Simulation summary

We ran PBEsol+DMFT on Fe4CoSn2 in No. 166 (under 3 GPa pressure) and found that its maximum PM-phase persistent d-shell moment is 2.218 μB and its instantaneous d-shell moment (maximum over sites) is 2.532 μB.

When LaMnGe in P4/nmm is calculated with PBEsol+DMFT, the maximum PM-phase persistent d-shell moment is 2.528 μB and the instantaneous d-shell moment (maximum over sites) is 2.996 μB.